DFT results

Within r2SCAN ΔSCF on r2SCAN+rVV10 geometries, a surface Hf atom (bonded to 4 F and 4 O; 2.2 Å below the adsorbate-free surface's top heavy atom) beside reacted AlMe3 (split into CH3Al (on F) and C2H6 (with no bond to the surface)) on fluorinated monoclinic HfO$_2$($\bar{1}$11) surface (18.3 F/nm²) (surface concentration Γ = 0.76 nm⁻²) (remark: its lab check passed, but had no case like this; the surface is metastable, as it has a lower form; other products may be lower; less sure, as electrons probably drifted into a level that the hole pulls down; less sure for a transition metal in a compound) is found to have a Hf 4f7/2 CLS relative to the substrate component of 1.07 eV and a core-hole screening contribution to the Hf 4f7/2 BE shift relative to the substrate signal of 0.26 eV.

Within ωB97M-V/SMD//B3LYP-D4, the first transition state in the aqueous cleavage of the Sn-O bond of Sn(OH)3-OGa(OH)2(H2O) (a cluster model of an oxide of In, Ga, Zn or Sn, such as IGZO or ITO) by HF with H3O⁺ (3 further explicit waters, etchant at 1 mol/L, its parts already together, a path on which the metal first binds the new group; at this point: Sn-F forms) is found to have a Wiberg bond index of the Sn–O bond to the leaving group of 0.46, an intrinsic atomic orbital (IAO) charge on the Sn center of 1.99 e, an IAO charge q(O) of the leaving atom of -0.83 e and a Wiberg bond index of the forming Sn–F bond of 0.06.

GaAs (F-43m) with Sn on 6.25% of the Ga sites (1.4×10²¹ cm⁻³) (periodic array of neutral dopants, at the undoped r2SCAN lattice, no spin-orbit coupling) was studied in r2SCAN (remark: the same calculation in HSE06 missed its lab check; the sampled k-points may miss some valleys), where its m*$_e$,opt equals 0.237 m_e and its bare free-carrier plasmon energy equals 2.83 eV.

the Zr–Xe pair (neutral atoms, isolated) (lowest-energy spin-unrestricted solution found) was studied in scalar-relativistic ωB97M-V (remark: unlike r2SCAN's), where its net number of unpaired electrons at 0.6 Å equals 2, its net number of unpaired electrons at 1.3 Å equals 0.00, its net number of unpaired electrons at 1.5 Å equals 2, its net number of unpaired electrons at 1.6 Å equals 2, its net number of unpaired electrons at 2.2 Å equals 2 and its net number of unpaired electrons at 2.4 Å equals 2.

Within r2SCAN, Nb$_5$Ga$_3$ in I4/mcm, No. 140 (DFT-r2SCAN optimised crystal structure) is found to have a v$_F$ (Fermi-surface average) of 3.47 ×10⁵ m/s.

Within scalar-relativistic PBE0, the Ru–Pd pair (neutral atoms, isolated) (most stable electronic state found, E = 0 for the dissociated atoms) (remark: not checked against measurements) is found to have an interaction potential at an internuclear distance of 1.4 Å of 28.75 eV, an interaction potential at an internuclear distance of 1.5 Å of 17.30 eV, an interaction potential at an internuclear distance of 1.6 Å of 10.06 eV, an interaction potential at an internuclear distance of 1.8 Å of 2.678 eV, an interaction potential at an internuclear distance of 2 Å of -0.555 eV and an interaction potential at an internuclear distance of 2.2 Å of -1.528 eV.

The metal atom (of those within 4 Å) whose 1s level changes most at an O vacancy (charge +2) in amorphous Ga-Zn oxide (Ga:Zn = 1:5) was studied in HSE06 ΔSCF on r2SCAN geometries (remark: not checked against measurements; a learned potential made the glass; some sites include a lasting rearrangement of the glass), where its 1σ spread of the Zn 2p core-level binding-energy shift over 7 sites where that atom is Zn equals 0.54 eV.

Within ωB97X-D3(BJ), an intermediate of the gas-phase ligand exchange Ir(acac)(CO)2 + BH3 → IrH(CO)2 + BH2OC(CH3)(CHC(CH3)(O)) (singlet, with both the old and the new bonds; acac: acetylacetonate) is found to have a separation of the boron and oxygen atoms between which the reaction forms a bond of 1.48 Å and a B–O Mayer BO (bond made in the reaction) of 0.78.